DFT results

Calculations on GaN (wurtzite), B content 8.33% of cation sites ((0001) thin film under +2% biaxial strain, one quasirandom Ga₄₄B₄N₄₈ supercell, monodomain state) with r²SCAN (remark: the same calculation in r2SCAN+rVV10 missed its lab check) yield a piezoelectric charge constant d33,f of a clamped film, perpendicular to the film plane of 2.28 pm/V.
With r²SCAN, we obtain for GaN (wurtzite), Ca content 16.7% and Hf content 16.7% of cation sites ((0001) thin film under +2% biaxial strain, one quasirandom Ga₃₂Ca₈Hf₈N₄₈ supercell, monodomain state) (remark: the same calculation in r2SCAN+rVV10 missed its lab check) a piezoelectric charge constant d33,f of a clamped film, perpendicular to the film plane of 9.33 pm/V.
Calculations on the polar Pca2₁ phase of Hf₀.₅Zr₀.₅O₂ with 6.25 cat.% Al and compensating vacancies on 1.56% of O sites (one Hf₁₅Zr₁₅Al₂O₆₃ quasi-random supercell as a single-domain (001) film, equibiaxial strain of -3%, Voigt axes set with 1 on the long axis and 3 on the polarization vector counted from the fluorite structure) with DFT-LDA (remark: not checked against measurements) yield a piezoelectric charge constant d33,f of a clamped film, perpendicular to the film plane of -0.57 pm/V.
With DFT-LDA, we obtain for GaN (wurtzite), Lu content 8.33% of cation sites ((0001) thin film under -3% biaxial strain, one quasirandom Ga₄₄Lu₄N₄₈ supercell, monodomain state) (remark: the same calculation in r2SCAN+rVV10 missed its lab check) a piezoelectric charge constant d33,f of a clamped film, perpendicular to the film plane of 1.23 pm/V.
With r2SCAN+rVV10, we obtain for Pca2₁ ZrO₂:N (3.12% anion-site substitution, 1.56% of O sites vacant for charge compensation) (single-domain (001)-oriented film, -2% biaxial strain, Zr₃₂O₆₁N₂ supercell, axis 1 along the long axis, axis 3 along the polarization referenced to fluorite) (remark: not checked against measurements; functionals disagree widely) a piezoelectric charge constant d33,f of a clamped film, perpendicular to the film plane of -1.46 pm/V.
With GGA-PBEsol, we obtain for polar orthorhombic (Pca21) ZrO2 with Y on 12.5% of the cation sites and Mo on 6.25% of the cation sites (stress-free, one quasi-random Zr26Y4Mo2O64 cell, single domain, axis 1 the long one and 3 along the polarization as counted from fluorite) (remark: not checked against measurements) an effective d33,f of a film clamped by its substrate, along c of -5.53 pm/V.
With GGA-PBEsol, we obtain for the polar Pca2₁ phase of Hf₀.₅Zr₀.₅O₂ with 12.5 cat.% Al and compensating vacancies on 3.12% of O sites (one Hf₁₄Zr₁₄Al₄O₆₂ quasi-random supercell as a single-domain (111) film, equibiaxial strain of 0%, Voigt axes set with 1 on the long axis and 3 on the polarization vector counted from the fluorite structure) (remark: not checked against measurements; a more distorted form of the stress-free polar phase is lower; linear only in small strains) a piezoelectric charge constant d33,f of a clamped film, perpendicular to the film plane of -3.67 pm/V.
Calculations on polar orthorhombic (Pca21) Hf0.5Zr0.5O2 with La on 12.5% of the cation sites and compensating vacancies on 3.12% of the O sites ((001) film at 0% biaxial strain, one quasi-random Hf14Zr14La4O62 cell, single domain, axis 1 the long one and 3 along the polarization as counted from fluorite) with GGA-PBEsol (remark: not checked against measurements) yield a piezoelectric charge constant d33,f of a clamped film, perpendicular to the film plane of -1.73 pm/V.
Calculations on Al₀.₇₅Sc₀.₂₅N (wurtzite), La content 8.33% of cation sites ((0001) thin film under 0% biaxial strain, one quasirandom Al₃₂Sc₁₂La₄N₄₈ supercell, monodomain state) with r²SCAN (remark: the same calculation in r2SCAN+rVV10 missed its lab check) yield a piezoelectric charge constant d33,f of a clamped film, perpendicular to the film plane of 9.45 pm/V.
With r²SCAN, we obtain for AlN (wurtzite), Zn content 16.7% and Si content 16.7% of cation sites ((0001) thin film under -3% biaxial strain, one quasirandom Al₃₂Zn₈Si₈N₄₈ supercell, monodomain state) (remark: the same calculation in r2SCAN+rVV10 missed its lab check) a piezoelectric charge constant d33,f of a clamped film, perpendicular to the film plane of 1.50 pm/V.
With r2SCAN+rVV10, we obtain for polar orthorhombic (Pca21) Hf0.5Zr0.5O2 with Sc on 12.5% of the cation sites and compensating vacancies on 3.12% of the O sites ((111) film at +2% biaxial strain, one quasi-random Hf14Zr14Sc4O62 cell, single domain, axis 1 the long one and 3 along the polarization as counted from fluorite) (remark: not checked against measurements; the polar phase is strongly distorted; functionals disagree widely) a piezoelectric charge constant d33,f of a clamped film, perpendicular to the film plane of 8.93 pm/V.
Calculations on the polar Pca2₁ phase of HfO₂ with 12.5 cat.% Gd and compensating vacancies on 3.12% of O sites (one Hf₂₈Gd₄O₆₂ quasi-random supercell as a single-domain (001) film, equibiaxial strain of -2%, Voigt axes set with 1 on the long axis and 3 on the polarization vector counted from the fluorite structure) with GGA-PBEsol (remark: not checked against measurements; functionals disagree widely) yield a piezoelectric charge constant d33,f of a clamped film, perpendicular to the film plane of -1.03 pm/V.
With GGA-PBEsol, we obtain for the polar Pca2₁ phase of Hf₀.₅Zr₀.₅O₂ with 6.25 cat.% Y and compensating vacancies on 1.56% of O sites (one Hf₁₅Zr₁₅Y₂O₆₃ quasi-random supercell as a single-domain (001) film, equibiaxial strain of +3%, Voigt axes set with 1 on the long axis and 3 on the polarization vector counted from the fluorite structure) (remark: not checked against measurements) a piezoelectric charge constant d33,f of a clamped film, perpendicular to the film plane of -7.71 pm/V.
With r²SCAN, we obtain for the polar Pca2₁ phase of HfO₂ with 6.25 cat.% Ca and compensating vacancies on 3.12% of O sites (one Hf₃₀Ca₂O₆₂ quasi-random supercell as a single-domain (111) film, equibiaxial strain of +2%, Voigt axes set with 1 on the long axis and 3 on the polarization vector counted from the fluorite structure) (remark: not checked against measurements) a piezoelectric charge constant d33,f of a clamped film, perpendicular to the film plane of 1.36 pm/V.
Calculations on Ce-doped polar orthorhombic HfO₂ (Pca2₁) with Ce on 12.5% of cation sites (one Hf₂₈Ce₄O₆₄ quasi-random supercell as a single-domain (111) film, equibiaxial strain of +2%, Voigt axes set with 1 on the long axis and 3 on the polarization vector counted from the fluorite structure) with r2SCAN+rVV10 (remark: not checked against measurements) yield a piezoelectric charge constant d33,f of a clamped film, perpendicular to the film plane of -1.33 pm/V.
Calculations on GaN (wurtzite), Gd content 16.7% of cation sites ((0001) thin film under +3% biaxial strain, one quasirandom Ga₄₀Gd₈N₄₈ supercell, monodomain state) with r²SCAN (remark: the same calculation in r2SCAN+rVV10 missed its lab check) yield a piezoelectric charge constant d33,f of a clamped film, perpendicular to the film plane of 6.55 pm/V.